First-principles data

1. NaAgGa₂S₂Te₂ (C2), in the unit cell of NaAgAl₂S₂Te₂: r²SCAN (remark: doubtful: two programs disagree under PBEsol) ⟨d⟩ from the Ga site to its 2 NNs 2.303 Å